## beta-Si<sub>3</sub>N<sub>4</sub> (P6<sub>3</sub>/m), pair made of a Si-on-N antisite and H in an interstitial position (Si<sub>N</sub>–H<sub>i</sub>), N site in a shell of 3 Si, mean radius 1.74 Å, charge states +1 and 0 with net moments of 1 μB and 0 μB respectively
HISS + one-dimensional multiphonon theory with HSE06 coupling results
remark: one charge is never the lowest (negative U); from an extrapolated curve; such values missed their lab check badly, and real capture can be far faster
direct multiphonon hole capture cross-section at room temperature, charge state 0: 3.6e-16 cm²